First-principles data

At the PET-OMat-S (machine-learned potential) level, YMoB4 [P6/mmm] shows an elastic stiffness c44 of 212.3 GPa, a Voigt-Reuss-Hill Poisson ratio ν_VRH of 0.183, a polycrystalline longitudinal elastic wave velocity v_l of 8.704 km/s, a polycrystalline transverse sound velocity of 5.421 km/s and an elastic Debye temperature θ_D of 821.5 K. According to HISS+SOC, Li2TlPO4 [I-42m] has an elastic stiffness c44 of -27.12 GPa. At the Stillinger-Weber (force field) level, ordered HgSe0.8Te0.2 [R3m] shows an elastic stiffness c44 of 15.93 GPa, a Voigt-Reuss-Hill Poisson ratio ν_VRH of 0.343, a polycrystalline longitudinal elastic wave velocity v_l of 2.945 km/s, a polycrystalline transverse sound velocity of 1.440 km/s and an elastic Debye temperature θ_D of 156.4 K. According to PET-OMAD-S (machine-learned potential), InF3 [R-3c] has an elastic stiffness c44 of 33.84 GPa, a highest zone-center phonon frequency of the computed cell of 585.4 cm⁻¹, a Voigt-Reuss-Hill Poisson ratio ν_VRH of 0.095, a polycrystalline longitudinal elastic wave velocity v_l of 3.115 km/s, a polycrystalline transverse sound velocity of 2.084 km/s and an elastic Debye temperature θ_D of 273.0 K.